Relaxed structures from a DFT study of interstitial H at the threading mixed (a+c) dislocation in AlN (P63mc)

They can include metastable forms and reference structures, such as a clean host or a free molecule. Learned potentials proposed many of the starting structures, and made any amorphous part.

The defect in the dipole's cell (Al336HN336, charge -2, net moment 1 μB), relaxed in r2SCAN:
673
Lattice="18.421 -18.8895 1.8583 18.7425 18.8895 -2.6399 0 0 9.9566" pbc="T T T"
N 21.316 8.982 -1.514
N 22.906 11.65 -1.519
Al 27.48 7.233 -1.384
N 19.847 11.699 -1.391
N 16.718 11.761 -1.438
Al 25.937 9.847 -1.249
Al 13.476 9.994 -1.213
N 18.556 14.427 -1.163
N 21.606 14.373 -1.234
Al 24.436 7.196 -1.07
N 15.47 14.528 -1.14
Al 26.071 4.557 -1.041
Al 15.098 7.231 -1.024
Al 22.878 9.865 -0.981
Al 24.471 12.516 -0.992
Al 23.034 4.513 -0.852
Al 18.252 7.226 -0.891
Al 21.366 7.2 -0.908
Al 16.646 9.939 -0.939
Al 19.787 9.898 -0.874
Al 15.149 12.695 -0.868
N 20.434 17.105 -0.911
Al 27.9 1.989 -0.818
Al 16.823 4.532 -0.815
Al 19.95 4.525 -0.783
Al 21.42 12.568 -0.785
N 17.366 17.178 -0.845
Al 31.369 1.204 -0.657
Al 24.836 1.836 -0.707
Al 18.315 12.611 -0.741
Al 34.505 1.033 -0.584
Al 18.665 1.83 -0.6
Al 21.752 1.821 -0.63
Al 29.566 -0.587 -0.527
Al 20.13 15.291 -0.507
Al 17.069 15.353 -0.445
Al 28.526 -3.532 -0.152
N 31.919 4.722 -0.23
Al 18.949 18.024 -0.192
Al 9.443 0.46 -0.071
Al 33.412 3.705 -0.056
N 7.087 4.404 -0.023
Al 6.561 0.78 0.069
Al 3.506 0.871 0.096
Al 13.171 -3.678 0.241
Al 30.281 -6.098 0.285
N 8.816 7.072 0.259
Al 5.426 3.535 0.395
N 28.977 4.646 0.367
N 10.37 9.861 0.355
N 10.37 4.265 0.459
N 27.439 7.243 0.498
Al 8.618 3.435 0.594
N 11.957 7.113 0.609
N 25.9 9.874 0.637
Al 11.763 -6.377 0.725
N 8.729 -4.673 0.656
Al 30.568 3.883 0.738
Al 7.18 6.198 0.677
N 13.512 9.96 0.708
N 7.177 -7.284 0.815
N 26.058 4.543 0.841
N 24.417 7.201 0.817
N 13.669 4.419 0.942
Al 29.02 6.39 0.931
N 15.119 7.208 0.89
N 22.857 9.882 0.911
N 24.423 12.556 0.896
Al 10.25 -9.027 0.998
Al 10.279 -3.878 1.022
N 23.041 4.503 1.041
Al 10.357 6.128 1.006
N 18.265 7.217 1.014
N 21.365 7.199 0.988
N 16.665 9.938 0.969
N 19.785 9.905 1.025
N 15.17 12.703 1.036
N 32.75 -1.495 1.102
N 27.928 1.93 1.073
N 16.844 4.508 1.093
N 19.965 4.511 1.118
Al 11.925 8.986 1.127
Al 27.472 8.995 1.066
N 21.39 12.595 1.112
Al 8.747 -6.422 1.226
N 5.847 -4.583 1.196
N 31.405 1.364 1.242
N 24.852 1.815 1.191
N 18.307 12.628 1.163
N 29.574 -0.605 1.337
N 34.523 1.076 1.32
N 12.493 1.619 1.318
N 15.592 1.774 1.298
N 18.683 1.811 1.302
N 21.769 1.805 1.27
Al 25.987 6.327 1.322
Al 13.496 11.824 1.282
N 26.635 -0.856 1.424
Al 27.641 3.722 1.398
Al 13.548 6.274 1.387
Al 24.412 8.972 1.389
Al 15.059 9.05 1.435
N 20.089 15.33 1.389
N 17.05 15.385 1.449
N 7.808 -1.973 1.515
N 17.414 -0.908 1.55
N 20.489 -0.899 1.497
N 23.564 -0.9 1.46
Al 12.15 3.452 1.522
Al 22.928 6.299 1.546
Al 32.494 -3.305 1.551
N 4.755 -1.838 1.639
N 11.314 -1.33 1.633
N 14.337 -0.986 1.628
Al 24.617 3.621 1.628
Al 16.702 6.332 1.582
Al 19.832 6.318 1.63
Al 18.214 9.025 1.588
Al 21.333 8.987 1.568
Al 22.921 11.644 1.57
Al 16.687 11.744 1.63
N 22.32 -14.393 1.719
N 19.205 -3.605 1.726
N 22.28 -3.615 1.677
N 25.375 -3.599 1.69
Al 15.31 3.597 1.699
Al 21.542 3.613 1.736
Al 19.838 11.686 1.687
N 18.91 18.069 1.703
N 19.211 -14.333 1.751
N 20.904 -6.317 1.841
N 24.014 -6.334 1.843
Al 7.402 -3.754 1.754
N 28.521 -3.532 1.764
Al 34.342 -0.739 1.765
Al 31.335 -0.533 1.841
N 9.414 0.489 1.791
Al 26.462 0.973 1.827
Al 18.439 3.625 1.759
N 33.396 3.781 1.814
N 16.157 -14.265 1.919
N 24.061 -11.752 1.907
N 20.92 -11.69 1.869
N 19.412 -8.991 1.949
N 22.521 -9.03 1.9
N 16.152 -3.625 1.855
Al 20.263 0.913 1.946
Al 23.355 0.914 1.898
Al 29.541 1.299 1.87
Al 18.53 14.399 1.92
Al 21.589 14.353 1.851
Al 15.401 14.511 1.921
Al 18.85 -17.962 2.002
N 17.829 -11.642 1.987
N 25.659 -9.057 1.989
N 17.822 -6.301 1.95
N 27.151 -6.305 1.954
Al 4.427 -3.646 2.02
N 6.569 0.817 1.959
Al 14.117 0.846 1.999
N 3.525 0.898 1.994
Al 17.181 0.909 1.972
N 16.336 -8.969 2.139
N 13.144 -3.753 2.106
Al 22.067 -1.799 2.135
Al 25.155 -1.776 2.112
Al 28.257 -1.696 2.084
Al 33.027 2.004 2.068
Al 20.729 -15.296 2.238
N 14.767 -6.336 2.19
N 30.338 -6.24 2.212
Al 18.991 -1.795 2.182
Al 11.173 0.53 2.174
Al 20.403 17.081 2.166
Al 17.337 17.15 2.234
Al 17.665 -15.244 2.333
N 14.775 -11.588 2.272
Al 20.77 -4.507 2.339
Al 23.863 -4.509 2.323
Al 15.929 -1.816 2.272
Al 9.486 -1.476 2.341
Al 6.36 -1.017 2.301
N 5.448 3.567 2.302
Al 22.46 -12.623 2.419
Al 22.471 -7.22 2.449
Al 17.715 -4.501 2.439
Al 26.992 -4.458 2.386
Al 12.89 -1.964 2.397
Al 3.272 -0.922 2.38
Al 19.364 -12.58 2.464
Al 20.963 -9.907 2.498
Al 24.079 -9.943 2.516
N 13.262 -8.97 2.468
Al 19.381 -7.2 2.508
Al 25.601 -7.22 2.51
N 8.635 3.439 2.486
N 30.438 3.699 2.511
Al 17.887 -9.879 2.624
N 11.712 -6.343 2.603
N 7.201 6.208 2.585
Al 16.309 -12.535 2.667
N 11.723 -11.596 2.699
Al 27.221 -9.969 2.682
Al 16.332 -7.198 2.695
Al 28.754 -7.163 2.708
Al 14.707 -4.548 2.655
Al 30.136 -4.393 2.68
Al 8.195 1.599 2.654
Al 5.116 1.741 2.675
Al 2.036 1.804 2.699
N 10.152 -3.661 2.791
N 28.966 6.334 2.811
Al 14.837 -9.847 2.9
N 10.201 -8.999 2.879
Al 31.962 4.605 2.855
N 10.41 6.118 2.929
N 27.427 8.964 2.949
Al 13.291 -7.211 3.025
Al 7.089 4.369 3.041
N 11.964 8.952 3.046
Al 13.305 -12.462 3.084
N 8.692 -6.365 3.104
Al 11.706 -4.558 3.119
N 25.933 6.296 3.208
N 13.539 11.806 3.195
Al 11.784 -9.86 3.291
N 27.542 3.648 3.266
N 13.581 6.249 3.298
Al 8.785 7.069 3.322
N 15.088 9.036 3.348
N 24.376 8.956 3.278
N 32.496 -3.257 3.355
N 12.135 3.454 3.415
N 22.889 6.278 3.441
Al 10.337 9.868 3.428
Al 10.263 -7.257 3.472
N 24.551 3.585 3.52
Al 10.407 4.299 3.542
Al 29.135 4.566 3.506
N 16.703 6.314 3.489
N 19.811 6.301 3.53
N 18.22 9.021 3.492
N 21.317 8.982 3.465
N 22.906 11.65 3.46
N 16.719 11.757 3.542
N 7.302 -3.666 3.619
N 34.308 -0.702 3.642
N 15.291 3.571 3.606
N 21.494 3.584 3.635
Al 27.498 7.208 3.593
N 19.846 11.701 3.588
N 31.351 -0.52 3.707
N 26.392 0.933 3.73
N 29.47 1.224 3.734
N 18.406 3.599 3.663
Al 11.939 7.136 3.67
Al 25.944 9.839 3.73
N 21.603 14.374 3.744
Al 8.849 -4.632 3.774
N 20.215 0.88 3.847
N 23.296 0.88 3.799
Al 13.477 9.981 3.769
N 18.548 14.428 3.819
N 15.436 14.524 3.832
N 18.87 -17.934 3.904
Al 7.226 -7.269 3.914
N 4.363 -3.598 3.91
N 14.09 0.807 3.894
N 17.144 0.874 3.871
N 33.023 2.056 3.938
Al 26.084 4.554 3.937
Al 24.442 7.193 3.909
N 22.017 -1.831 4.035
N 25.104 -1.808 4.013
N 28.212 -1.722 3.984
N 11.153 0.557 4.048
Al 13.645 4.468 4.003
Al 15.099 7.228 3.955
Al 16.647 9.936 4.037
Al 22.881 9.864 3.997
Al 24.472 12.513 3.986
N 20.747 -15.269 4.14
N 18.944 -1.829 4.081
Al 23.038 4.513 4.126
Al 18.253 7.225 4.088
Al 21.368 7.2 4.07
Al 19.787 9.898 4.103
Al 15.151 12.689 4.098
N 20.427 17.109 4.067
N 17.35 17.191 4.137
N 17.674 -15.211 4.226
N 20.723 -4.534 4.236
N 23.807 -4.538 4.225
N 15.885 -1.857 4.168
Al 32.712 -1.617 4.179
N 9.43 -1.372 4.24
N 6.305 -0.961 4.203
Al 27.879 1.979 4.188
Al 16.823 4.531 4.163
Al 19.951 4.525 4.196
Al 18.314 12.612 4.238
Al 21.42 12.569 4.193
N 22.467 -12.604 4.321
Al 5.859 -4.605 4.295
N 17.664 -4.532 4.331
N 26.892 -4.493 4.283
N 12.87 -2.022 4.275
N 3.223 -0.874 4.278
Al 31.342 1.291 4.288
Al 21.75 1.821 4.348
Al 24.829 1.836 4.271
N 19.361 -12.56 4.359
N 20.95 -9.903 4.396
N 24.077 -9.946 4.421
N 19.347 -7.213 4.402
N 22.446 -7.235 4.351
N 25.583 -7.246 4.419
Al 29.597 -0.577 4.399
Al 34.486 1.022 4.407
Al 12.495 1.69 4.388
Al 15.577 1.806 4.373
Al 18.664 1.83 4.379
N 17.861 -9.873 4.515
N 14.64 -4.586 4.538
N 29.892 -4.547 4.469
Al 23.549 -0.881 4.538
Al 26.625 -0.829 4.497
N 8.145 1.663 4.544
Al 20.126 15.293 4.468
Al 17.049 15.36 4.505
Al 17.379 -17.016 4.632
N 16.293 -12.509 4.553
N 27.229 -10.001 4.597
N 28.73 -7.251 4.616
N 16.283 -7.214 4.583
Al 7.753 -2.046 4.615
Al 17.4 -0.884 4.628
Al 20.473 -0.883 4.576
N 1.997 1.847 4.598
N 5.078 1.788 4.574
Al 4.721 -1.868 4.718
Al 11.284 -1.209 4.729
Al 14.324 -0.943 4.705
N 31.856 4.679 4.717
Al 19.242 -14.368 4.836
Al 22.338 -14.421 4.794
N 14.793 -9.858 4.785
Al 19.193 -3.59 4.808
Al 22.259 -3.601 4.754
Al 25.336 -3.583 4.764
Al 28.446 -3.534 4.831
Al 18.938 18.026 4.786
Al 20.933 -11.703 4.949
N 13.23 -7.24 4.908
Al 20.899 -6.307 4.919
Al 24.002 -6.319 4.914
Al 16.152 -3.601 4.942
Al 9.442 0.46 4.908
Al 33.391 3.715 4.922
Al 16.206 -14.309 5.013
N 13.253 -12.492 4.955
Al 24.056 -11.759 4.977
Al 19.422 -8.992 5.031
Al 22.518 -9.026 4.975
Al 17.828 -6.292 5.035
Al 27.136 -6.276 5.011
N 11.618 -4.64 4.985
Al 6.559 0.78 5.048
N 7.086 4.403 4.955
Al 17.859 -11.66 5.074
Al 25.644 -9.049 5.056
Al 3.503 0.87 5.075
N 11.735 -9.887 5.172
Al 16.359 -8.976 5.23
Al 13.17 -3.679 5.22
N 8.815 7.07 5.239
Al 14.787 -6.321 5.286
Al 30.247 -6.178 5.275
N 10.364 9.857 5.341
Al 14.82 -11.629 5.375
N 10.204 -7.29 5.351
Al 5.425 3.534 5.373
N 10.37 4.264 5.438
N 29.048 4.557 5.368
N 27.454 7.217 5.469
Al 13.302 -8.993 5.563
N 8.729 -4.677 5.634
Al 8.617 3.435 5.572
N 11.958 7.113 5.588
N 25.906 9.865 5.614
Al 11.763 -6.381 5.704
Al 7.179 6.197 5.656
N 13.512 9.964 5.688
Al 11.786 -11.641 5.805
N 7.18 -7.289 5.794
Al 30.623 3.681 5.85
N 26.074 4.53 5.819
N 24.425 7.195 5.796
N 13.669 4.419 5.92
Al 29.037 6.332 5.892
N 15.118 7.209 5.869
N 16.665 9.936 5.946
N 22.86 9.879 5.89
N 24.426 12.552 5.873
Al 10.255 -9.036 5.979
Al 10.279 -3.883 6.001
N 23.045 4.502 6.019
Al 10.356 6.128 5.985
N 18.266 7.217 5.992
N 21.368 7.198 5.966
Al 27.479 8.974 6.039
N 19.785 9.904 6.003
N 15.176 12.718 6.015
N 32.739 -1.568 6.07
N 31.226 1.818 6.066
N 27.931 1.89 6.081
N 16.844 4.508 6.071
N 19.966 4.511 6.096
Al 11.924 8.987 6.105
N 18.308 12.627 6.143
N 21.392 12.594 6.09
Al 8.749 -6.426 6.204
N 5.846 -4.585 6.175
N 21.767 1.805 6.248
N 24.846 1.813 6.17
N 29.583 -0.623 6.293
N 34.456 1.094 6.309
N 12.493 1.619 6.296
N 15.592 1.774 6.276
N 18.682 1.811 6.281
Al 25.997 6.316 6.299
Al 13.48 11.838 6.253
N 23.555 -0.899 6.437
N 26.611 -0.852 6.395
Al 27.66 3.692 6.374
Al 13.547 6.274 6.366
Al 24.416 8.968 6.367
Al 15.057 9.052 6.414
N 20.102 15.332 6.365
N 17.083 15.395 6.404
N 17.344 -16.973 6.53
Al 32.402 -3.404 6.506
N 7.807 -1.974 6.493
N 17.412 -0.908 6.528
N 20.486 -0.899 6.476
Al 12.15 3.452 6.5
Al 22.932 6.298 6.524
Al 21.335 8.986 6.546
Al 22.923 11.641 6.548
N 4.752 -1.837 6.617
N 11.313 -1.329 6.612
N 14.336 -0.987 6.607
Al 24.622 3.619 6.605
Al 16.702 6.332 6.561
Al 19.834 6.317 6.608
Al 18.215 9.023 6.566
Al 16.689 11.735 6.608
N 22.317 -14.394 6.698
N 19.206 -14.335 6.73
Al 7.403 -3.755 6.732
N 19.201 -3.606 6.705
N 22.269 -3.615 6.656
N 25.344 -3.601 6.669
N 28.4 -3.506 6.722
Al 34.291 -0.737 6.713
Al 15.31 3.597 6.677
Al 18.439 3.625 6.737
Al 21.544 3.613 6.714
Al 19.84 11.684 6.666
N 18.924 18.072 6.682
N 20.918 -11.691 6.848
N 20.901 -6.318 6.82
N 24.008 -6.335 6.821
N 16.15 -3.626 6.834
N 9.413 0.489 6.77
Al 26.45 0.969 6.81
Al 29.583 1.219 6.832
N 33.374 3.823 6.806
Al 21.597 14.352 6.829
N 16.148 -14.263 6.898
N 24.059 -11.753 6.885
N 19.409 -8.993 6.928
N 22.519 -9.032 6.878
N 17.819 -6.303 6.929
N 27.139 -6.303 6.929
N 6.566 0.817 6.937
Al 20.261 0.913 6.925
Al 23.351 0.914 6.877
Al 18.553 14.4 6.891
Al 15.53 14.477 6.924
Al 18.844 -17.966 6.984
N 17.825 -11.643 6.965
N 25.656 -9.06 6.967
Al 4.426 -3.647 6.998
Al 31.157 -1.217 6.954
Al 14.117 0.846 6.977
N 3.518 0.899 6.973
Al 17.18 0.909 6.951
Al 32.932 2.046 7.021
N 16.33 -8.975 7.118
N 13.143 -3.754 7.085
Al 22.061 -1.8 7.113
Al 25.139 -1.778 7.09
Al 28.201 -1.685 7.054
Al 20.413 17.082 7.144
Al 20.726 -15.296 7.217
N 14.764 -6.338 7.169
N 30.303 -6.256 7.177
Al 18.988 -1.795 7.161
Al 11.172 0.53 7.152
Al 17.362 17.153 7.204
Al 17.656 -15.247 7.311
N 14.762 -11.602 7.256
Al 20.764 -4.509 7.318
Al 23.846 -4.512 7.304
Al 15.928 -1.816 7.251
Al 9.487 -1.477 7.318
Al 6.359 -1.017 7.279
N 5.447 3.567 7.28
Al 19.361 -12.581 7.442
Al 22.458 -12.624 7.398
N 13.257 -8.974 7.446
Al 22.468 -7.223 7.427
Al 17.712 -4.502 7.417
Al 26.945 -4.461 7.373
Al 30.034 -4.34 7.445
Al 12.89 -1.965 7.376
Al 3.269 -0.922 7.358
Al 20.961 -9.908 7.476
Al 24.077 -9.945 7.493
Al 19.379 -7.202 7.486
Al 25.595 -7.223 7.484
N 8.634 3.439 7.464
Al 16.306 -12.536 7.648
Al 17.885 -9.88 7.603
N 11.711 -6.345 7.582
Al 14.705 -4.55 7.633
Al 8.193 1.6 7.632
N 30.429 3.829 7.64
N 7.203 6.211 7.564
N 11.719 -11.606 7.679
Al 27.216 -9.972 7.664
Al 16.33 -7.201 7.673
Al 28.741 -7.165 7.69
Al 5.113 1.741 7.653
Al 2.026 1.805 7.676
N 10.152 -3.662 7.768
N 28.938 6.386 7.773
Al 14.83 -9.856 7.877
N 10.202 -9.005 7.858
Al 31.965 4.682 7.862
N 10.41 6.121 7.907
N 27.418 8.979 7.924
Al 13.285 -12.507 8.049
Al 13.289 -7.215 8.003
Al 7.088 4.371 8.019
N 11.965 8.96 8.022
N 8.693 -6.368 8.082
Al 11.705 -4.56 8.097
N 27.526 3.652 8.241
N 25.928 6.299 8.188
N 13.541 11.825 8.168
Al 11.782 -9.871 8.272
N 13.58 6.252 8.277
Al 8.788 7.075 8.301
N 15.087 9.041 8.326
N 24.373 8.958 8.256
N 32.653 -3.211 8.422
N 12.135 3.456 8.393
N 22.886 6.277 8.419
Al 10.346 9.89 8.403
Al 10.263 -7.262 8.45
N 24.546 3.584 8.498
Al 10.408 4.301 8.521
Al 29.065 4.648 8.469
N 16.702 6.315 8.467
N 19.81 6.301 8.509
N 18.219 9.022 8.47
N 7.303 -3.668 8.596
N 34.342 -0.684 8.602
N 15.291 3.572 8.584
N 18.406 3.599 8.641
N 21.493 3.584 8.613
Al 11.939 7.141 8.648
N 31.324 -0.619 8.689
N 26.405 0.932 8.712
N 29.519 1.218 8.73
Al 8.851 -4.634 8.752
H 31.783 -3.594 8.84
N 17.145 0.874 8.85
N 20.217 0.881 8.826
N 23.301 0.879 8.778
N 18.85 -17.931 8.886
Al 7.23 -7.277 8.89
N 4.368 -3.6 8.887
N 14.091 0.808 8.872
N 32.994 2.037 8.916
N 22.02 -1.831 9.014
N 25.109 -1.808 8.993
N 28.207 -1.718 8.956
N 11.154 0.557 9.027
Al 13.645 4.469 8.981
N 20.742 -15.269 9.118
N 15.886 -1.856 9.146
N 18.945 -1.828 9.059
N 17.663 -15.208 9.203
N 20.729 -4.532 9.216
N 23.822 -4.536 9.207
Al 32.806 -1.529 9.21
N 9.431 -1.373 9.218
N 6.308 -0.962 9.181
N 19.361 -12.56 9.337
N 22.467 -12.604 9.299
N 22.449 -7.234 9.329
Al 5.863 -4.608 9.273
N 17.666 -4.53 9.309
N 26.937 -4.487 9.28
N 30.027 -4.45 9.326
N 12.871 -2.02 9.253
N 3.229 -0.873 9.256
N 20.951 -9.902 9.374
N 24.079 -9.945 9.4
N 19.349 -7.211 9.381
N 25.588 -7.243 9.396
Al 12.496 1.691 9.366
Al 15.578 1.807 9.351
N 16.296 -12.499 9.533
N 17.863 -9.869 9.494
N 14.641 -4.584 9.516
Al 23.552 -0.882 9.518
Al 26.625 -0.83 9.486
N 8.146 1.663 9.522
Al 17.348 -17.013 9.603
N 27.234 -9.99 9.578
N 16.285 -7.209 9.56
N 28.751 -7.207 9.604
Al 7.755 -2.047 9.593
Al 17.402 -0.883 9.606
Al 20.475 -0.883 9.554
N 2 1.849 9.575
N 5.08 1.788 9.551
Al 22.267 -3.6 9.734
Al 25.359 -3.582 9.746
Al 4.725 -1.869 9.695
Al 11.285 -1.208 9.707
Al 14.325 -0.942 9.683
Al 19.237 -14.368 9.812
Al 22.335 -14.421 9.772
N 14.797 -9.842 9.761
Al 19.197 -3.589 9.786
N 13.255 -12.448 9.927
Al 20.933 -11.703 9.927
N 13.231 -7.234 9.886
Al 20.901 -6.306 9.898
Al 24.005 -6.319 9.894
Al 16.154 -3.6 9.92
Al 16.201 -14.298 9.99
Al 24.056 -11.758 9.955
Al 19.425 -8.99 10.01
Al 22.52 -9.025 9.954
Al 25.645 -9.046 10.036
Al 17.83 -6.289 10.013
Al 27.137 -6.276 9.998
N 11.618 -4.636 9.964
Al 17.863 -11.655 10.053
N 11.733 -9.87 10.152
Al 16.363 -8.969 10.207
Al 14.826 -11.607 10.344
N 10.203 -7.283 10.329
Al 14.788 -6.318 10.263
Al 13.304 -8.985 10.541
Al 11.775 -11.623 10.773
N 17.349 -16.966 11.5
